crystal & symmetry & method & formation energy [eV/atom] \\
\hline
monoclinic CoSbTe & P2/m & r²SCAN+rVV10 & -0.2 \\
orthorhombic La$_{5}$CO$_{4}$ & Immm & r2SCAN meta-GGA & -2.5 \\
cubic ordered Cd$_{0.25}$Zn$_{0.75}$S & P$\bar{4}$3m & r²SCAN+rVV10 & -0.9 \\
tetragonal LaRhGa$_{4}$Ge$_{2}$ & P4/mmm & r2SCAN meta-GGA & -0.5 \\
monoclinic MgHg$_{2}$Te$_{3}$ & Cc & r²SCAN+rVV10 & -0.4 \\
tetragonal BaCdPF & P4/nmm & HSE06 hybrid DFT & -2.0 \\
hexagonal Zr$_{10}$In$_{3}$Bi$_{3}$ & P$\bar{6}$2m & r2SCAN meta-GGA & -0.4 \\
VSCl & C2/m & r²SCAN+rVV10 & -1.5 \\
Ba4Nb2O9 & P321 & HSE06 hybrid DFT & -3.0 \\
Li2SrSiTe4 & I-42m & r2SCAN meta-GGA & -1.0 \\
HfZr3O8 & P-1 & r2SCAN meta-GGA & -3.8 \\
hexagonal Li$_{2}$Co$_{3}$NbO$_{8}$ & P6$_{3}$mc & r²SCAN+U & -1.9 \\